When trigonal AlGeO3 (space group No. 162) is calculated with r2SCAN meta-GGA, the stiffness matrix element C11 is 336 GPa, the stiffness matrix element C12 is 91.6 GPa, the stiffness matrix element C13 is 70.2 GPa, the stiffness matrix element C33 is 215 GPa, the stiffness matrix element C44 is 47.2 GPa and the stiffness matrix element C15 is -20.1 GPa.

When tetragonal Mg2Ir3PtSi4 (space group No. 115) is calculated with r2SCAN meta-GGA, the main component Vzz of the EFG tensor at Mg is 1.23 ×10²¹ V/m², the Mg-site field-gradient asymmetry parameter is 0.01, the unsigned quadrupole coupling constant (QCC) of Mg is 5.93 MHz and the highest NQR transition frequency for Mg is 1.78 MHz.

When cubic YFe4Ga (space group No. 216) is calculated with r2SCAN meta-GGA, the L* value is 79, the CIE a* is -4, the CIELAB b* is 4 and the chroma C* is 6.

We ran r²SCAN shifted to the HSE06 gap on Pb2EuSbO6 (space group R-3) and found that its ordinary-ray index of refraction at a wavelength of 589 nm is 2.30 and its refractive index along the c axis at 589 nm is 2.24.

We ran r2SCAN meta-GGA on trigonal AlSnAsO6 (space group No. 163) and found that its main component Vzz of the EFG tensor at Al is 0.60 ×10²¹ V/m², its Al-site field-gradient asymmetry parameter is 0.00, its unsigned quadrupole coupling constant (QCC) of Al is 2.11 MHz, its highest NQR transition frequency for Al is 0.633 MHz, its main component Vzz of the EFG tensor at Sn is -2.59 ×10²¹ V/m² and its Sn-site field-gradient asymmetry parameter is 0.00.

When K2RuCl4F2 (space group C2/m) is calculated with r2SCAN meta-GGA, the Ru–F nearest-neighbor distance is 1.90 Å, the Ru–Cl nearest-neighbor distance is 2.35 Å and the K–F nearest-neighbor distance is 2.76 Å.

When trigonal LiLaMg2Ge2 (space group No. 164) is calculated with r2SCAN meta-GGA, the C_abs/V of a small sphere in water (400–700 nm) is 11 μm²/μm³ and the C_abs/V of a small sphere in water (700–1350 nm) is 3.5 μm²/μm³.

We ran r²SCAN+rVV10 on CmAs (space group Fm-3m) and found that its occupation number n_6d per Cm atom is 2.1, its occupation number n_5f per Cm atom is 7.1, its mean energy of the occupied curium 5f states measured from EF is -3.46 eV, its As 4s PDOS per atom integrated over occupied states is 1.5, its arsenic 4s band centre (filled states only, Fermi level at zero) is -10.40 eV and its As 4p PDOS per atom integrated over occupied states is 3.7.

When monoclinic TiFe2Pt8 (space group No. 12) is calculated with r2SCAN meta-GGA, the ΔEf is -0.48 eV/atom.

When Mn3(AsO4)2 (space group P21/c) is calculated with r²SCAN+U, the Mn 3d PDOS per atom integrated over occupied states is 5.1, the manganese 3d band centre (filled states only, valence band top at zero) is -2.64 eV, the As 4s PDOS per atom integrated over occupied states is 0.5, the arsenic 4s band centre (filled states only, valence band top at zero) is -9.83 eV, the As 4p PDOS per atom integrated over occupied states is 1.2 and the arsenic 4p band centre (filled states only, valence band top at zero) is -6.22 eV.

When monoclinic Sr2Ru2Si2C (space group No. 12) is calculated with r2SCAN meta-GGA, the g(EF) is 0.28 per eV per atom.

We ran r2SCAN meta-GGA on CaAu2Zn (space group Pnma) and found that its electronic density of states N(EF) with SO coupling is 0.37 per eV per atom.